Calculated properties

* β-Sn3N4 (P63/m): PW91 calculated gap between the highest occupied and lowest unoccupied levels 0.144 eV
* ZnSn3O4 (I4mm, No. 107), Ga_Zn defect, sublattice concentration 1/4: LDA calculated gap between the highest occupied and lowest unoccupied levels 0.000 eV